{"formula": "orthorhombic AlB₅Cr₄", "sg": "#63", "xc": "r2SCAN meta-GGA", "calculated bandgap energy [eV]": 0.00}
{"formula": "orthorhombic Cu₂La₂O₁₀Ti₃", "sg": "#64", "xc": "HSE06 hybrid DFT", "calculated direct gap Eg^dir [eV]": 2.00, "calculated fundamental gap including spin–orbit effects [eV]": 2.00, "theoretical density [g/cm³]": 5.56, "energy above the lowest-energy combination of other phases [meV/atom]": 16}
{"formula": "triclinic Li₃Cu(SO₄)₂·2H₂O", "sg": "#1", "xc": "derived from HSE06, and from the study of self-trapping (r²SCAN, with the carrier's self-interaction removed)", "calculated band gap minus the self-trapped hole level depth [eV]": 1.57}
{"formula": "tetragonal BeReTi₂", "sg": "#123", "case": "(103) surface", "xc": "r2SCAN meta-GGA", "surface energy [J m⁻²]": 2.67}
{"formula": "Sc4Hf2C4IBr", "sg": "Pmma", "xc": "r2SCAN meta-GGA", "Wulff-averaged surface energy [J m⁻²]": 0.53, "relative area of the most exposed facet family in the Wulff construction [%]": 73, "flatness of the Wulff polyhedron": 4.91, "equilibrium crystal shape (ECS) elongation": 1.09, "Wadell sphericity of the Wulff polyhedron": 0.60, "5 nm particle formation energy [eV atom⁻¹]": -0.944}
{"formula": "triclinic indium vanadate", "sg": "#2", "case": "nonmagnetic calculation", "xc": "r2SCAN meta-GGA", "calculated bandgap energy [eV]": 2.39}
{"formula": "monoclinic Gd₁₅O₄₀Ti₉", "sg": "#6", "xc": "r2SCAN meta-GGA", "remark": "the magnetic order is undecided", "largest atomic magnetic moment [μB]": 6.87, "magnetization [T]": 0.08, "energy by which FM order is favored over the best competing order [meV per magnetic atom]": -3}
{"formula": "Sr2HfO4", "sg": "Pbam", "xc": "r2SCAN meta-GGA", "bulk modulus [GPa]": 122}
{"formula": "triclinic Ga₃MgP₅Sn", "sg": "#1", "xc": "an optimally tuned hybrid (PBE-based, with a spin-orbit correction)", "calculated optimally tuned hybrid-functional separation between the lowest direct gap and the fundamental gap [eV]": 0.00}
{"formula": "boron subarsenide (B₆As)", "xc": "r²SCAN+rVV10", "theoretical density [g/cm³]": 3.61, "energy above the lowest-energy combination of other phases [meV/atom]": -177, "cohesive energy per atom [eV atom⁻¹]": 6.02, "expt.": "density 3.59 g/cm³ (boron carbide type, rhombohedral, 300 K, pycnometric)"}
{"formula": "Ti2AlC MAX phase", "sg": "P63/mmc", "xc": "r2SCAN meta-GGA", "E_f [eV atom⁻¹]": -0.79}
{"formula": "tetragonal Al₄Ba₆Mg₁₉", "sg": "#139", "xc": "r2SCAN meta-GGA", "theoretical density [g/cm³]": 2.81, "energy above the lowest-energy combination of other phases [meV/atom]": 14, "cohesive energy per atom [eV atom⁻¹]": 2.15, "Fermi-level density of states [per eV per atom]": 0.46}